Calculated properties

| Compound | Case | Functional | new Si-Si bond length in the product [Å] | Length of the newly formed C-Si bond in the product [Å] |
|---|---|---|---|---|
| otherwise H-covered Si(001)-2×1 with rebonded SB steps | reaction SiH3CH3(g) → SiH3* + CH3* (dissociative adsorption) at two neighbouring rebonded atoms at a step's foot (bare Si and bare Si), 4.73 nm² cell | r2SCAN+rVV10 | 2.34 | 1.88 |